According to r²SCAN+rVV10, La2O2(OH)F in P1 has a calculated density of 5.56 g/cm³ and a cohesion energy of 6.27 eV per atom.
According to r2SCAN, Sr3Al2Si4 in P-62m has an elastic shear modulus of 42 GPa and an E-modulus of 101 GPa.
At the DD-r²SCANH with spin-orbit coupling level, PbThF6 in P-6 shows a calculated energy band gap of 8.27 eV.
At the DD-r²SCANH with spin-orbit coupling level, SrCuScSe3 in Cmcm shows an excess of the smallest direct bandgap over the fundamental bandgap at the DD-r2SCANH level of 0.24 eV.
According to HSE06, CsAg2P in I41/amd has a calculated energy band gap of 2.00 eV.
At the r2SCAN level, FeNb2Se4 in Cm shows a maximum local magnetic moment of 3.04 μ_B, a saturation magnetisation μ_0M_s of 0.06 T and an absolute spin polarisation at the Fermi level of 38 %.
At the PBE level, CrTiO4 in P2/c shows a V/N of 11.1 Å3/atom.
According to r2SCAN, TaCo2 in I4/mmm has a ΔHf of -0.12 eV per atom.